Calculated properties

yttrium niobate (space group P21)
functional: DFT-PBE
smallest interatomic separation: 1.899 angstrom